First-principles data

dissociation of adsorbed SiCl(CH3)3 into adsorbed Si(CH3)3 and Cl on W(110) by rev-vdW-DF2 (remark: not checked against measurements) => ΔrE for separately adsorbed species -1.52 eV